Calculated properties

According to LAK with a full core hole on r2SCAN geometries, an O atom (neighbours Ga at 1.88 Å (which has 4 O), Ga at 1.94 Å (4 O), Zn at 2.18 Å (4 O), In at 2.31 Å (5 O); 2.68 Å from the defect) at an O vacancy (charge +2; the missing O was bonded to 1 In, 2 Ga and 1 Zn; nearest metals In at 2.2 Å, Zn at 2.4 Å, Ga at 2.5 Å, Ga at 2.8 Å and In at 3.1 Å) in a-InGaZnO4 (cooling rate 3 K/ps) (1 eV line broadening, absolute energy scale set by the measured peak of ZnO) (remark: not checked against measurements; a learned potential made the glass) has an O K-edge XAS peak cross-section (1st of 3 peaks) of 1.18 Mb, an O K-edge XANES peak height (absolute cross section, 2nd of 3 peaks) of 0.73 Mb and a photoabsorption cross-section σ at the 3rd of 3 O K-edge peaks of 0.39 Mb.